Simulation summary

We ran r2SCAN+rVV10 on a surface Ga atom (bonded to 4 O, and to N of the adsorbate; 1.0 Å below the adsorbate-free surface's top heavy atom; one of 2 alike) beside intact adsorbed In(NMe2)3 on amorphous InGaZnO$_4$ with 6.9 OH groups/nm² (at a coverage of 0.86/nm²) (remark: one small patch, and a learned potential made the glass; the surface is metastable, as it has a lower form) and found that its smallest bonded Ga–O distance is 1.84 Å, its largest bond length d(Ga–O) is 2.02 Å and its r(Ga_surf–N_ads) is 2.02 Å. When a random distribution of Pd on the Rh sublattice of Rh (space group Fm-3m) (defect-to-lattice-site ratio 25.0:100) is calculated with r2SCAN on PBEsol geometries, the approximate Rh share of the projected DOS at the Fermi level is 79 % and the approximate Pd share of the projected DOS at the Fermi level is 21 %. We ran RPBE on r2SCAN geometries on Ge at an Ta site in a-Ta$_{50}$Si$_{20}$N$_{30}$ (sample mean, one value per site) (remark: not checked against measurements; a learned potential made the glass; some hops differ from the host atom's; sites were chosen for an easy hop of the host's atom) and found that its dopant–vacancy pair binding energy, adjacent Ta vacancy, positive if attractive is 0.36 eV. We ran HSE06 ΔSCF on r2SCAN geometries on Ba on Hf's site next to Zr on Hf's site in monoclinic HfO2 (space group P21/c) (charge -2, atom: Zr with 7 O at 1.93 to 2.28 Å, part of the defect) (remark: such values missed their lab check, which had only other elements) and found that its Zr 3d BE shift referenced to the zirconium-on-hafnium defect with charge 0 is -0.66 eV. We ran PBEsol on a perfect crystal of fluorite CoSi2 ((111) planes pulled apart along their normal at 0 K, in-plane lattice constrained, no shear, smallest repeat cell with slip ruled out, positive for tension) and found that its normal traction at 0% strain is 0.3 GPa, its normal traction at 3% strain is 8.8 GPa, its normal traction at 6% strain is 15.4 GPa, its normal traction at 9% strain is 18.8 GPa, its normal traction at 12% strain is 21.7 GPa and its normal traction at 15% strain is 25.1 GPa. When the reaction O-Mn(EtCp)* + NH3 → O-Mn(NH2)* + EtCpH (co-reactant's ligand exchange; following O-H* + Mn(EtCp)2 → O-Mn(EtCp)* + EtCpH; the grafted Mn is bonded to one O and one OH of the surface) on α-cristobalite SiO2(101) with 4.9 single silanols per nm² (1.63 nm² cell) is calculated with transition-state theory on r2SCAN+rVV10 (remark: this method missed its lab check on barriers; a lower path may exist), the base-10 logarithm of the per-site rate (s⁻¹, per free site) of barrier crossing from the gas at 1 Torr and 200 °C is -1.7, the base-10 logarithm of the per-site rate (s⁻¹, per free site) of barrier crossing from the gas at 1 Torr and 300 °C is -1.1, the base-10 logarithm of the per-site rate (s⁻¹, per free site) of barrier crossing from the gas at 1 Torr and 400 °C is -0.6, the log10 of the rate constant in s⁻¹ from the adsorbed state at 100 °C is -4.2, the log10 of the rate constant in s⁻¹ from the adsorbed state at 200 °C is -0.7 and the log10 of the rate constant in s⁻¹ from the adsorbed state at 300 °C is 1.5. When Ti-doped tetragonal Hf$_{0.25}$Zr$_{0.75}$O$_2$ (P42/nmc) with 3.12% of the cation sites substituted (zero stress, one Zr$_{24}$Hf$_7$TiO$_{64}$ special quasirandom structure (SQS)) is calculated with HSE06 on r2SCAN+rVV10 geometries (remark: not checked against measurements), the offset of the highest occupied level from that of the polar Pca2_1 phase, aligned at the anions is -0.16 eV and the conduction band minimum relative to that of the polar Pca21 phase (aligned at the anions) is 0.36 eV. When Gd on the Ge site in alpha-GeSe is calculated with DD-RSH-CAM + a hydrogenic model with r2SCAN's band mass (remark: this method missed its lab check; 4f levels left out), the charge-state transition level (0/+) referenced to the VBM is 1.30 eV and the charge-state transition level (0/+) under the CBM is 0.01 eV. We ran HSE06 on r2SCAN geometries on a Ga atom (bonded to 5 O; 2.34 Å from the defect) at interstitial H (charge -1; as H on metal; nearest metals Ga at 1.5 Å, In at 2.3 Å, Ga at 2.3 Å, Ga at 3.5 Å and Ga at 3.5 Å) in amorphous indium gallium oxide with an atomic In:Ga ratio of 1:5 (remark: such values missed their lab check; a learned potential made the glass; usually not the lowest form at this charge; includes a lasting rearrangement of the glass) and found that its ⁷¹Ga quadrupole coupling constant (C_Q) is 15.0 MHz. When F adsorbed on the Al/Rh-terminated (110) surface of RhAl with 3.0 preadsorbed Cl atoms per nm² (cell cross-section 1.01 nm^2) is calculated with rev-vdW-DF2, the net atoms-in-molecules (AIM) charge of the adsorbate is -0.86 e, the adsorbate-induced work function change is 0.18 eV and the highest harmonic wavenumber of the adsorbate is 529 cm^-1. When the gas-phase dissociation YEt2(NH2) → YEt2 + NH2 is calculated with r2SCAN-D4//ωB97X-D3(BJ) (remark: not checked against measurements), the BDE at 0 K is 4.08 eV. We ran RPBE on rescaled r2SCAN geometries on an isolated 1.18 nm thick (100) slab of ScAl (space group Pm-3m) (7-atomic-layer slab, Al termination on both surfaces, 300 K, current ∥ [010]) (remark: not checked against measurements) and found that its ballistic-limit G/W (chemical potential shift Δμ = -0.2 eV) is 6.65 G₀/nm, its ballistic-limit G/W (chemical potential shift Δμ = -0.1 eV) is 6.13 G₀/nm, its ballistic-limit G/W (chemical potential shift Δμ = +0.1 eV) is 5.41 G₀/nm and its ballistic-limit G/W (chemical potential shift Δμ = +0.2 eV) is 5.47 G₀/nm. We ran RPBE on r2SCAN geometries on the recoil ejection of I from the surface of H-capped Si(111) (one H per first-layer Si) functionalized with 5.2 I per nm² by displacement of H (momentum imparted along the outward normal to the topmost atom, I, held to the surface by 1 I-Si bond, 1.15 nm² surface cell at 0 K) (remark: the same calculation in r2SCAN missed its lab check on differences between elements' cohesive energies) and found that its neutral I removal energy at frozen geometry is 2.29 eV. When Ti on the Ga site in GaP (net spin moment: 0 μB for charge +1, 1 μB for charge 0) is calculated with HISS + one-dimensional multiphonon theory with HSE06 coupling (remark: other routes probably dominate; depends on where the coupling is taken; such values missed their lab check badly, and real capture can be far faster), the direct NMP hole capture cross section, 300 K, charge state 0 is 1.8e-19 cm². When SrF$_2$ (space group Fm-3m) (CaF2-type, under uniaxial tensile stress along [100]) is calculated with r2SCAN (remark: past the first instability in r2SCAN), the transverse strain along [010] at 47.5% tensile strain is -1.7 %, the transverse strain along [010] at 50% tensile strain is -1.1 %, the transverse strain along [010] at 52.5% tensile strain is -0.5 %, the transverse strain along [010] at 55% tensile strain is 0.2 %, the transverse strain along [010] at 57.5% tensile strain is 0.9 % and the transverse strain along [010] at 60% tensile strain is 1.7 %. We ran HSE06 on near-interfacial V_O defect with one H atom added, a-Al$_2$O$_3$ on a-In$_3$GaZn$_2$O$_8$ (distance from interface 1 into the amorphous Al$_2$O$_3$: 1.3 Å) (remark: one site in one model; the defect moves or rebonds away from this site; a lower state of another sort isn't counted; a lower structure may be missing; the passivant doesn't stay bonded at the defect; includes a wider rearrangement of the stack; not checked against measurements) and found that its E$_B$, positive when bound, relative to interstitial H 5.8 Å deep in amorphous Al$_2$O$_3$, E$_F$ = E$_{VBM}$ of amorphous In$_3$GaZn$_2$O$_8$ is 0.67 eV and its E$_b$(H) referenced to H interstitial 5.8 Å inside a-Al$_2$O$_3$, bound > 0, E$_F$ = E$_C$ of a-In$_3$GaZn$_2$O$_8$ is 0.67 eV. When La on Al's site next to a vacancy of O in α-Al2O3 (space group R-3c) (charge +1, spin 1/2, about C1 symmetry, nucleus: Al with 5 O at 1.81 to 1.96 Å, with the most spin) is calculated with PBEsol on HSE06 geometries (remark: the isotropic part lacks core polarization), the isotropic component of the aluminum-27 hyperfine interaction is 250 MHz and the ²⁷Al anisotropic hyperfine constant b (A∥ = a + 2b) is 17.6 MHz. We ran HSE06 on r2SCAN geometries on cobalt interstitial in amorphous Nb$_2$O$_5$ (q = +2, midgap Fermi level, mean over the most stable site in each supercell) (remark: not checked against measurements; a learned potential made the glass) and found that its solution energy relative to a free Co atom is -6.31 eV. We ran HSE06 on interstitial H (charge 0; as H on metal; nearest metals Zn at 1.8 Å, In at 2.3 Å, In at 2.8 Å, Zn at 3.0 Å and Ga at 3.1 Å) in amorphous oxide with a metal composition of In:Ga:Zn = 3:1:2 (remark: not checked against measurements; a learned potential made the glass; the structure isn't a minimum in HSE06) and found that its ΔE vs. mean of neighbouring charge states (positive if this form is never stable, hydride at -1 only) is 1.92 eV. We ran optB88-vdW//rev-vdW-DF2 on F elimination from adsorbed SiHF$_3$ to adsorbed SiHF$_2$ on Si-terminated ZrSi$_2$(021) (lattice axes c < a < b) (remark: not checked against measurements) and found that its reaction energy with each species adsorbed separately is -0.66 eV. We ran PBEsol (partly with r2SCAN force constants) + T-matrix on F on C's site in 3C-SiC (space group F-43m) (charge +2, 1 unpaired electron) (remark: not checked against measurements; the defect's scattering is probably a little low; a charged defect's resonance can depend on the cell's size; leaves out scattering by the defect's spin or reorientation; from a small supercell, whose images affect the defect strongly; rough, as an atom is too loosely held to be harmonic) and found that its lowest phonon scattering resonance frequency (sharp or broad) from phase-shift analysis is 3.0 THz. When Al on the Ga site paired with the N self-interstitial in GaN (charge +3, C3v symmetry, local vibrational mode: the 4th highest of 6, shared by the defect's Al and N, in a phonon gap) is calculated with r2SCAN (remark: its lab check passed, but had no case like this), the harmonic ¹⁴N → ¹⁵N isotope shift for the defect N atom is -1.6 cm^-1. We ran rev-vdW-DF2 on gaseous TlC4H9O, the monomer of Tl4(OtBu)4 (from the crystal with space group P-43n, 8 formula units per primitive cell) and found that its total dipole moment is 2.59 D. We ran LC-ωPBE-D3(BJ)/SMD//B3LYP-D4 with no outer waters on the aqueous equilibrium [Ti(H3SiO4)(OH)5]²⁻ + H4SiO4 ⇌ [TiO(H3SiO4)2(OH)2]²⁻ + 2 H2O (ligand, in any protonation state: silicate) (remark: not checked against measurements, and ωB97M-V/SMD's mean absolute error on binding constants is 9.3 log units) and found that its decadic logarithm of K$_{eq}$ at 25 °C is 10.6. When Sr on the Zr site paired with Ti on the Zr site in monoclinic ZrO$_2$ (q = -2) is calculated with r2SCAN (remark: such values missed their lab check), the initial-state O 1s core-level binding-energy shift relative to the perfect crystal (single atom 3.2 Å from the defect center, lower value of the 2 inequivalent sites at that distance) is -0.90 eV, the initial-state O 1s core-level shift (CLS, binding-energy scale) from pristine bulk for one atom in the shell 3.2 Å from the defect center, higher in value of the shell's 2 site classes is -0.76 eV, the initial-state chemical shift of the oxygen 1s binding energy for one atom 3.4 Å from the centre of the defect, referenced to the perfect lattice is -0.98 eV, the initial-state chemical shift of the oxygen 1s binding energy for one atom 3.5 Å from the centre of the defect, referenced to the perfect lattice is -0.29 eV, the initial-state O 1s core-level binding-energy shift relative to the perfect crystal (single atom 4.0 Å from the defect center, lower value of the 2 inequivalent sites at that distance) is -0.69 eV and the initial-state O 1s core-level shift (CLS, binding-energy scale) from pristine bulk for one atom in the shell 4.0 Å from the defect center, higher in value of the shell's 2 site classes is -0.26 eV. When the reaction CH$_3$C(CH)CH$_3$* → CH$_3$C(C)CH$_3$* + H* on Al-terminated D023-ZrAl$_3$(110) is calculated with RPBE//rev-vdW-DF2 (remark: not checked against measurements), the reaction energy with each species adsorbed separately is 0.59 eV. When a free-standing (110) film of 4 cation layers cut from rutile (P42/mnm) TiO2 (2×1 cell, with 1 × (O replaced by 2 Cl) on each face per 38 Å² cell) is calculated with r2SCAN+rVV10 (remark: not checked against measurements), the tensile (+) or compressive (−) surface stress along the cell's 5.90 Å axis is -0.25 N/m, the transverse surface stress (90° to the 5.90 Å cell axis, tensile > 0) is 1.35 N/m and the magnitude of the surface stress f$_{xy}$ (x along the 5.90 Å cell edge) is 0.00 N/m. We ran DD-PBE0 on HSE06 geometries on Hf on the Mg site in MgO (charge 0, spin 1, about C2h symmetry, nucleus: Mg with 6 O at 2.10 to 2.18 Å, 2.95 Å from the atom with the most spin, mean of 2 alike) (remark: the isotropic part lacks core polarization) and found that its isotropic hyperfine constant a(²⁵Mg) is -1.56 MHz and its anisotropic ²⁵Mg hyperfine coupling constant b (A∥ = a + 2b) is -0.37 MHz. We ran r2SCAN molecular dynamics on the recoil ejection of AlF from the surface of clean Al(110) + 6.7 F/nm² (one run with AlF recoiling as a unit at an initial 8.25 eV along the outward normal, bound to the surface by 4 Al–F bonds, its Al starting 1.64 Å below the uppermost atom, 0.90 nm² supercell at 0 K) and found that its AlF kinetic energy perpendicular to the surface at 9.04 fs is 6.78 eV, its AlF kinetic energy perpendicular to the surface at 21.25 fs is 3.25 eV, its AlF kinetic energy perpendicular to the surface at 37.35 fs is 1.18 eV, its AlF kinetic energy perpendicular to the surface at 63.5 fs is 0.80 eV and its AlF kinetic energy perpendicular to the surface at 92.76 fs is 0.66 eV. When the metathesis reaction IrCl(CO)$_3$ + Al(C$_2$H$_5$)$_3$ → Ir(C$_2$H$_5$)(CO)$_3$ + Al(C$_2$H$_5$)$_2$Cl in the gas phase is calculated with CCSD(T)//ωB97X-D3(BJ) (remark: not checked against measurements), the enthalpy change from reactants to products at 298 K is -65.4 kJ mol⁻¹. We ran r2SCAN-D4//ωB97X-D3(BJ) on the formation of B(CH$_2$)(CH$_3$)$_2$ and OH from B(CH$_3$)$_3$ and a free O atom via gas-phase abstraction and found that its enthalpy change from reactants to products at 298 K is -48.8 kJ mol⁻¹. When aqueous-phase scission of the indium–oxygen bond in In(OH)F(H$_2$O)-OIn(OH)$_2$(H$_2$O) (a molecular model for In$_2$O$_3$) by HCl (extra explicit H2O: 3, etchant: 1 mol/L, preassociated, pathway: metal binds incoming ligand first) is calculated with PBE0-D3(BJ)/SMD//B3LYP-D4 (remark: this method missed its lab check; the change with temperature is unreliable; the metal has fewer neighbors than in many solids, so may react far more easily than its film; the metal may hold too few waters; ωB97M-V's barriers on metals are below measured ones; forms with a further bridge, which can be much lower, were left out), the decadic logarithm of the Eyring–Polanyi rate per bond in s⁻¹ at 80 °C with the pre-formed etchant complex at 1 mol dm⁻³ is 7.9.